{"formula": "amorphous SiO2 with 1.4 free OH per nm²", "case": "etch step (*O)3SiF + HCl(g) → (*O)2SiClF + *OH (HCl breaking the Si-O back bond), at the Si that starts bonded to F at 1.58, O at 1.63, O at 1.63 and O at 1.65 Å, whose 1.65 Å bond breaks, 1.45 nm² cell", "xc": "RPBE//r2SCAN+rVV10", "remark": "r2SCAN+rVV10 missed its lab check on barriers; one patch of a glass that a learned potential made; one site of one small amorphous model; other bonds change too; the surface is metastable, as it has a lower form", "activation barrier (from the adsorbed state) [eV]": 1.25, "transition-state energy (relative to the separated reactants) [eV]": 1.41, "reverse barrier [eV]": 2.29, "overall barrier (largest rise from any state to a later one) [eV]": 1.41}